DFT results

| formula | system | method | remark | E_CBM - E(+1/−1) [eV] |
|---|---|---|---|---|
| substitutional N at the O site in amorphous InGaZnO4 | O site, d(O–Ga) = 1.88, 1.96 Å, d(O–Zn) = 2.08 Å and d(O–In) = 2.28 Å in the defect-free cell | HSE06 | a learned potential made the glass; not checked against measurements, and a related check on crystals missed; the RPA puts such levels lower in energy; one site in one model | 0.74 |